According to HSE06 ΔSCF on r2SCAN geometries, an In atom (with a share of the trapped electrons; neighbours O at 2.08, 2.17, 2.27 and 2.54 Å; nearest metal Ga at 2.61 Å; 1.46 Å from the defect) at an O vacancy (charge 0; the missing O was bonded to 2 In and 1 Ga; nearest metals In at 1.5 Å, Ga at 1.9 Å, Zn at 3.0 Å, In at 3.1 Å and Ga at 3.4 Å) in a-InGaZnO$_4$ at a low density of 4.75 g/cm³ (remark: not checked against measurements; a learned potential made the glass; includes a lasting rearrangement of the glass) has an In 3d core-level shift (CLS) from the mean In binding energy in the pristine film of -0.32 eV.
At the PBEsol ΔSCF on r2SCAN geometries level, F on O's site next to a vacancy of O in bixbyite In2O3 (Ia-3) (charge +1, atom: In with 4 O at 2.12 to 2.28 Å and 1 F at 2.52 Å, 1.9 Å from the defect) (remark: such values missed their lab check, which had only other elements; less sure, as charge may have moved towards the hole) shows an In 3d XPS chemical shift vs. the equivalent site in the defect-free crystal of 0.29 eV and an In 3d binding energy minus its site-averaged value in the defect-free lattice of 0.30 eV.
At the HSE06 ΔSCF on r2SCAN geometries level, an In atom (neighbours O at 2.06, 2.07, 2.10, 2.10 and 2.42 Å; nearest metal Ga at 3.02 Å; 3.28 Å from the defect) at interstitial H (charge +1; as a hydroxyl; nearest metals In at 2.7 Å, In at 2.7 Å, In at 2.7 Å, Ga at 3.0 Å and In at 3.3 Å) in amorphous In-Ga oxide (In:Ga = 1:1) (remark: not checked against measurements; a learned potential made the glass; without the cell's charged background, about 0.2 eV higher per unit of positive charge) shows an In 3d core-level shift (CLS) from the mean In binding energy in the pristine film of 0.19 eV.
According to r2SCAN ΔSCF, an In atom (with a share of the trapped electrons; neighbours O at 2.18, 2.26, 2.35 and 2.46 Å; nearest metal Zn at 2.60 Å; 4.01 Å from the defect) at interstitial H (charge -1; as a hydroxyl; nearest metals In at 2.5 Å, Zn at 2.5 Å, In at 2.6 Å, In at 2.6 Å and Zn at 2.7 Å) in amorphous multicomponent oxide with In, Ga and Zn cations in a mole ratio of 2:1:1 (remark: not checked against measurements; a learned potential made the glass; metals trap two of the electrons, and in HSE06 such forms are almost never as stable as charge +1; without the cell's charged background, about 0.2 eV higher per unit of positive charge) has an In 3d core-level shift (CLS) from the mean In binding energy in the pristine film of -0.26 eV.
At the HSE06 ΔSCF level, an In atom (bonded to 6 O at 2.11 to 2.32 Å; 7.1 Å into the amorphous InGaZn4O7 from the interface) in a stack of HfO$_2$ on InGaZn$_4$O$_7$ (both amorphous) (remark: atoms' shifts narrowly missed their lab check; one small model of the interface) shows an E$_B$ − ⟨E$_B$⟩ for In 3d (average taken inside the amorphous InGaZn$_4$O$_7$) of -0.13 eV.
At the HSE06 ΔSCF on r2SCAN geometries level, the metal atom (of those within 4 Å) whose 1s level changes most at an O vacancy (charge +2) in amorphous In-Ga-Zn oxide (In:Ga:Zn = 2:1:3) (remark: not checked against measurements; a learned potential made the glass; without the cell's charged background, about 0.2 eV higher per unit of positive charge) shows a site-averaged In 3d CLS (4 In sites, site BE minus mean In BE in the defect-free film) of 0.13 eV, an In 3d XPS binding-energy shift from the element's average in the defect-free film (lowest of 4 sites occupied by In) of -0.06 eV and a highest indium 3d binding-energy shift among the 4 sites occupied by indium, with that element's mean in the defect-free film taken as zero of 0.55 eV.
At the r2SCAN ΔSCF level, an In atom (with a share of the trapped electrons; neighbours O at 2.09, 2.25 and 2.32 Å; H at 2.21 Å; nearest metal In at 2.88 Å; 1.92 Å from the defect) at an O vacancy holding one H (charge -1; as H on metal; the missing O was bonded to 3 In; nearest metals In at 1.9 Å, In at 2.2 Å, In at 2.4 Å, In at 2.5 Å and Ga at 3.6 Å) in amorphous In-Ga-Zn oxide (In:Ga:Zn = 5:1:6) (remark: not checked against measurements; a learned potential made the glass; it may ionize in a larger cell; metals trap two of the electrons, and in HSE06 such forms are almost never as stable as charge +1; includes a lasting rearrangement of the glass; without the cell's charged background, about 0.2 eV higher per unit of positive charge) shows an In 3d core-level shift (CLS) from the mean In binding energy in the pristine film of -0.13 eV.
At the HSE06 ΔSCF on r2SCAN geometries level, an In atom (neighbours O at 2.09, 2.12, 2.13, 2.15, 2.24 and 2.32 Å; nearest metal Ga at 2.96 Å) in amorphous multicomponent oxide with In, Ga and Zn cations in a mole ratio of 2:2:1 (defect-free, quenched sample 5) (remark: not checked against measurements; a learned potential made the glass) shows an In 3d core-level shift (CLS) from the mean In binding energy in the pristine film of -0.46 eV.
According to r2SCAN ΔSCF, an In atom (neighbours O at 2.12, 2.15, 2.16, 2.21 and 2.31 Å; H at 1.88 Å; nearest metal In at 3.02 Å; 1.88 Å from the defect) at an O vacancy holding two H (charge 0; as two H on metals; the missing O was bonded to 3 In and 1 Zn; nearest metals In at 1.9 Å, In at 2.5 Å, In at 2.5 Å, Zn at 2.6 Å and In at 3.6 Å) in amorphous multicomponent oxide with In, Ga and Zn cations in a mole ratio of 5:1:3 (remark: not checked against measurements; a learned potential made the glass) has an In 3d core-level shift (CLS) from the mean In binding energy in the pristine film of -0.57 eV.